Formula & Symmetry & Theory & Remark & Energy of mixing from Ta6Fe7 and Nb6Fe7 in the R-3m structure [meV/atom] \\
\hline
rhombohedral Ta3Nb3Fe7 & No. 160 & optB86b-vdW & doubtful: it includes the strain energy of another functional's geometry & 1.301 \\